First-principles data

In₃AlN₄ (Cm, monoclinic) was studied in DD-RSH-CAM with spin-orbit coupling, where its calculated Eg equals 1.56 eV.
Within r²SCAN, for the best-conducting or the mean polarisation, Ca₅Y₃Cu₈O₁₆ (P4/mmm, tetragonal) is found to have an energy of the lowest-lying plasmon mode for the most conducting or the mean polarization of 1.93 eV.
Within DFT (r2SCAN), Ta₃N₂ (R3̄c, rhombohedral) is found to have a V/N of 12.3 Å3/atom.
Within hybrid DFT (HSE06), CsHg2AlSe4 (P3121) (temperature: 300) is found to have a c-axis κl at T = 300 K obtained by solving the BTE at the HSE06 level of 0.14 W/(m·K).